| compound | system | theory | length of the Cl–Y bond formed in the reaction, in the product geometry [Å] |
|---|---|---|---|
| fluorinated bixbyite Y2O3(111) with 3.1 F/nm² | ligand transfer F* + SiHCl(CH3)2 → Cl* + SiHF(CH3)2, which hands Cl to a top Y atom (originally bonded to 3 O and 3 F), cell area 1.94 nm² | r2SCAN+rVV10 | 2.78 |